Calculated properties

| Compound | Symmetry | Case | Method | Density of states within about 0.4 eV of the Fermi level [states/eV per atom] |
|---|---|---|---|---|
| Ta₂RuAl₃ | P6₃/mmc, hexagonal | neutral ruthenium-site vacancy (V_Ru), supercell of 36 atoms | PBEsol | 0.648 |